First-principles data

crystal, system, functional, remark, thermodynamically stable charge state with E_F at the valence band maximum of amorphous Si₃N₄ [e], thermodynamically stable charge state for E_F at the a-Si₃N₄ CBM [e]
As on Si's site near the interface of SiO2 on Si3N4, "1.1 Å into the amorphous SiO2 from interface 2, at a site bonded to 1 N + 3 O", r²SCAN, one site in one model; shallow levels aren't counted, 1, -1